Formula, Symmetry, Case, Theory, Remark, Lowest optical phonon at the zone centre (negative if imaginary) [cm⁻¹]
Hg2Cd3S3Se2, Imm2, -, MACE-MPA-0 (machine-learned potential), -, 21.67
C8H18N2O4, C2/m, at 1.5 GPa, rVV10, -, -107.1
ZnFeCr3AlSe8, No. 160, -, MACE-MPA-0 (machine-learned potential), not the ground state, 79.75
Au3BiS4, No. 12, -, PET-OMAD-S (machine-learned potential), -, -150.1